crystal, system, theory, remark, maximum guest harmonic frequency in the frozen-host approximation [cm⁻¹], 2nd highest harmonic frequency of the guest (host atoms fixed) [cm⁻¹], "guest harm. vib. freq. (3rd highest, glass fixed) [cm⁻¹]"
amorphous SiO2 (low density), "one Kr atom, most stable site in a single supercell, center 3.35 Å from the nearest unperturbed host atom, shortest guest–host distance d(Kr–O) = 3.38 Å, static", r2SCAN+rVV10, the glass is a bond-switching model, 50, 30, 20